an N vacancy near the interface of pseudomorphic Al0.25Ga0.75N on GaN(0001), 6.0 Å into the Al0.25Ga0.75N from interface 1, the Ga face, (0001), of GaN against Al0.25Ga0.75N, at a site bonded to 1 Al + 3 Ga
functional: HSE06
remark: one site in one model; shallow levels aren't counted
stable charge state at the VBM of GaN: 3 e
stable charge q at the GaN conduction-band edge Fermi level position: 1 e

near-interfacial oxygen vacancy in the SiO₂/GaN(11̄00) system, layer: amorphous SiO₂, distance from interface 2: 0.7 Å, bonded atoms: 1 Ga + 1 Si
functional: TASK
remark: one site in one model; shallow levels aren't counted
stable charge state at the VBM of GaN: 2 e
stable charge q at the GaN conduction-band edge Fermi level position: 0.00 e

near-interfacial nitrogen vacancy in the Al₂O₃/GaN(0001) system, GaN (0001̄) N-face against Al₂O₃, interface 2, 6.2 Å into GaN, site bonded to 4 Ga
functional: HSE06
remark: one site in one model; shallow levels aren't counted
stable charge state at the VBM of GaN: 3 e
stable charge q at the GaN conduction-band edge Fermi level position: -1 e